First-principles data

Crystal & Symmetry & System & Theory & Remark & Result \\
\hline
Os4AlSi3 & P4/mmm & wavelength: 1240, thickness: 10 & r2SCAN, from the optical spectrum & - & intraband plasma frequency 6.14 eV \\
titanium(II) telluride & P6$_3$/mmc, #194 & - & r2SCAN+rVV10 & - & total magnetic moment per atom 0.00 μB/atom \\
B$_2$P$_2$O$_7$F$_2$ & P$\bar{1}$, #2 & - & r2SCAN, of the electrons alone, at long wavelengths & - & optical birefringence 0.064; RI 1.538 \\
GaBP2 & P-4m2 & - & r2SCAN & - & D$_{calc}$ 3.78 g/cc; energy relative to competing phases 234 meV/atom; atomization energy per atom 4.22 eV atom⁻¹ \\
CdSb$_2$(301) surface & Pna2$_1$, #33 & - & r2SCAN+rVV10 & may be polar & specific surface energy 0.48 J m-2 \\
KZnInSbAs(201) surface & Pnma, #62 & - & r2SCAN+rVV10 & may be polar & specific surface energy 0.61 J m-2 \\
MgPdAs & F$\bar{4}$3m, #216 & - & LDA & - & D$_{calc}$ 6.44 g/cc; energy relative to competing phases 39 meV/atom; DOS at the Fermi level 0.44 per eV per atom \\
In3AsS3 & Cm & (110) surface & r2SCAN+rVV10 & - & specific surface energy 0.58 J m-2 \\
Zr3O3N2 & Cmcm & - & HSE06 & - & calculated band gap E$_g$ 4.08 eV \\
InAlP$_2$ & I$\bar{4}$2d, #122 & bands: hse06, direction: fastest, kelvin: 300, field: 100, length: 50 & ensemble Monte Carlo (on r2SCAN's valleys corrected by HSE06) & - & maximum of the electron velocity–field curve 1.19 10⁷ cm/s; field E at which electron v$_d$ reaches 90% of v$_{max}$ 35 kV/cm; electron velocity roll-off from the peak field E$_p$ to 2E_p 9 %; electron v$_d$ (100 kV/cm) 1.14 10⁷ cm/s; ensemble-averaged electron energy at a field strength of 100 kV/cm 0.228 eV; electron v$_{avg}$ from x = 0 to 50 nm under an applied field of 100 kV/cm 1.43 10⁷ cm/s \\
BeGa$_2$GeN$_4$ & P$\bar{4}$2m, #111 & - & HSE06 & - & calculated smallest direct band-gap energy E$_g$,dir 3.81 eV \\
PtSiS & P2$_1$3, #198 & - & r2SCAN+rVV10 & - & shear modulus 94 GPa; Young's modulus E 237 GPa \\